The point defect N_i in cubic lanthanum(III) oxide was studied in DD-RSH-CAM, where its shortest N–O bond length, q = +3 equals 1.23 angstrom, its shortest N–O bond length, q = +2 equals 1.32 angstrom, its shortest N–O bond length, q = 0 equals 1.33 angstrom, its shortest N–O bond length, q = -1 equals 1.45 angstrom and its shortest N–La bond length, q = -3 equals 2.30 angstrom.

The point defect N_i in rutile titania in P42/mnm, no. 136 was studied in DD-RSH-CAM (remark: this charge state isn't settled), where its shortest N–O bond length, q = +5 equals 1.36 angstrom.